With r2SCAN+rVV10, we obtain for the reaction [C4H9O3P]H* + MoOCl4 → [C4H9O3P]MoOCl3* + HCl at a full inhibitor layer of butylphosphonic acid (bound by BuPO3H2 + OH* → PC4H10O3* + H2O; 3.4 per nm²) on amorphous SiO<sub>2</sub> with 4.1 OH/nm² (in-plane cell area 1.45 nm²) (remark: not checked against measurements; an unconfirmed saddle; one patch of a glass that a learned potential made; the slab has a lower form) an E<sub>TS</sub> relative to the separated reactants of 0.26 eV and a transition-state energy relative to the adsorbed state of 1.13 eV.